Ta3Cu2 [I4/mmm] | r²SCAN | shear elastic modulus 70 GPa | Young's modulus 188 GPa
ordered Ba$_{0.2}$Sr$_{0.8}$O [C2/m] | r2SCANh | calculated E$_{g}$^dir 4.24 eV | calculated band gap in the presence of spin-orbit coupling 4.16 eV | crystal density 5.27 g/cm3 | decomposition energy (negative if stable) 17 meV per atom
Hf$_{3}$Sn [I4/mmm] | r²SCAN | √⟨v_F²⟩ 4.93 10⁵ m/s
Sc$_{5}$Al$_{3}$ [C2/m] | r²SCAN | crystal density 2.90 g/cm3 | decomposition energy (negative if stable) 54 meV per atom | cohesion energy 4.21 eV per atom | total density of states (TDOS) at E$_{F}$ 1.04 per eV per atom
FeAs$_{4}$ [P2$_{1}$/c] | r²SCAN | formation enthalpy -0.05 eV per atom
Hg2BeTe3 [Cmc21] | r2SCAN+rVV10, from the elastic constants | polycrystalline longitudinal sound velocity 3.18 km s⁻¹ | S-wave velocity V$_{S}$ of the polycrystalline aggregate 1.64 km s⁻¹ | Θ$_{D}$ (elastic) 175 K
thallium tetrafluoroaluminate [C2/c], (100) surface plane | r²SCAN (remark: may be polar) | surface energy σ 1.96 J/m2
La2CuIrO6 [P21/c] | r²SCAN | total magnetic moment per atom 0.20 μB per atom
Ca4CdSe5 [R3m], temperature: 300, grain: 20, mass of: Cd, mass: 200.6 | Boltzmann equation in the hybrid HSE06, with Cd's mass set to 200.6 | κ$_{C}$/(κ$_{P}$ + κ$_{C}$) at room temperature (phonon BTE, HSE06, mass substitution on one element) 3.70 % | proportion of heat-carrying phonon scattering due to 4-phonon interactions at room temperature (Peierls-Boltzmann equation, HSE06 hybrid functional, one element assigned a different mass) 14.2 % | phonon mean free path at 50% cumulative lattice thermal conductivity at room temperature (BTE, HSE06, one element's mass changed) 19.7 nm | a-axis lattice thermal conductivity at room temperature (BTE, HSE06, atomic mass of one element modified) 3.80 W/(m·K) | HSE06 phonon thermal conductivity in the b direction at room temperature from Boltzmann transport theory with one element's mass artificially altered 3.80 W/(m·K) | c-axis lattice thermal conductivity κ$_{l}$ at room temperature from Boltzmann transport with the HSE06 hybrid functional and a modified mass for one element 1.35 W/(m·K)
ordered W$_{0.875}$Mo$_{0.125}$Se$_{2}$ [P-6m2] | an optimally tuned hybrid (PBE-based) | tuned short-range Fock exchange fraction α 5.9 % | spatial spread of the Wannier orbital on which the hybrid functional is tuned 4.32 Å²
YAsP$_{4}$ [P2$_{1}$/m] | r²SCAN | calculated band gap 0.44 eV
Ti$_{3}$SnO$_{8}$ [P2] | r²SCAN | electronic dielectric permittivity ε$_{el}$ (r2SCAN meta-GGA) 5.88
hcp hafnium [P6$_{3}$/mmc], (0001) surface plane | r²SCAN | surface energy σ 1.95 J/m2
Sc$_{7}$In$_{3}$ [Immm] | r²SCAN | V/N 23.2 Å^3/atom
γ-nickel orthosilicate, double counting: following, bands: r2scan, kelvin: 600, wavelength: 633 | r2SCAN+DMFT at 600 K with no U on the anions, paramagnetic, at long wavelengths | n(ω→0) from DMFT 1.83; vs experiment: Ni2SiO4 (orthorhombic, Pnma): refractive index 1.976 (at 589 nm, least principal value)
La2PtCu3 [Imm2] | PBEsol | bulk modulus B 87 GPa
CuAu-ordered Ga$_{0.5}$Al$_{0.5}$As [P-4m2] | r2SCAN with independent particles and HSE06's gap, at long wavelengths | long-wavelength birefringence in the independent-particle approximation 0.002 | long-wavelength refractive index (IPA) 3.03
CuNbO3F [P-1], element: O, hole: whole | r2SCAN, with a whole hole | energy of the first inflection in the oxygen K-edge XANES in the full core-hole (FCH) approximation 529.2 eV | position of the lowest-energy peak in the oxygen K-edge X-ray absorption spectrum calculated with a full 1s core hole 530.94 eV | cross-section σ at the first oxygen K-edge NEXAFS peak with a full 1s hole 1.143 Mb | photon energy of the most intense O 1s NEXAFS resonance with a full core hole 530.9 eV
Hf3TiO8 [P-1] | r²SCAN | shear elastic modulus 88 GPa | Young's modulus 228 GPa
nitrogen [R-3c] | r2SCAN+D4 | total magnetic moment per atom 0.00 μB per atom
MgAuInSe3 [Cm], start: HSE06 | G₀W₀@HSE06 with spin-orbit coupling | calculated band gap 0.99 eV
Mg2CdSe3 [Cc] | r²SCAN | formation enthalpy -1.23 eV per atom
Hg$_{2}$In$_{5}$Te$_{2}$ [Cmce] | Meep, on r2SCAN+rVV10 | wire-grid polarizer extinction ratio at 193 nm 3.8 dB | transmittance of the wire-grid polariser at a wavelength of 193 nm 24 %
ordered Hf$_{0.8}$Zr$_{0.2}$N [I4/m], (001) surface plane | r²SCAN | surface energy σ 1.63 J/m2
NaScSi2O6 [C2/c] | r²SCAN | formation enthalpy -3.16 eV per atom
Sc5GeS5 [C2/m] | r²SCAN | r2SCAN square-wire resistivity ρ (w = 8 nm, T = 300 K, any SOC correction included) 44.3 micro-ohm cm | Drude momentum relaxation time of electrons at room temperature in r2SCAN, with any spin-orbit coupling correction included 21.5 fs | phonon contribution to the electrical resistivity at 77 K (Ziman formula) 2.32 micro-ohm cm | Drude plasma energy at the r2SCAN level, with any correction for the spin-orbit interaction 2.95 eV | phonon-limited TCR at room temperature (r2SCAN, including any SOC correction) 0.401 % per K | maximum-to-minimum directional resistivity ratio from r2SCAN with any spin-orbit coupling correction 1.26
Hf$_{3}$Al$_{3}$C [Fd-3m], (100) surface plane | r²SCAN | surface energy σ 2.09 J/m2
Sc$_{4}$In$_{2}$O$_{9}$ [P-3c1] | PBE0, of the electrons alone, at long wavelengths | optical birefringence 0.054 | real part of the refractive index 2.004
Sr2GeO4 [P21/c] | r2SCAN+rVV10 | total magnetic moment per atom 0.00 μB per atom
LiCd2GaS4 [I-42m] | r²SCAN | crystal density 3.93 g/cm3 | decomposition energy (negative if stable) 6 meV per atom | cohesion energy 3.29 eV per atom
Sr4Nb2O9 [P63/m], (10-13) surface | r²SCAN (remark: may be polar) | surface energy σ 1.04 J/m2
Na$_{2}$MgGeO$_{4}$ [Pc] | r²SCAN | V/N 13.3 Å^3/atom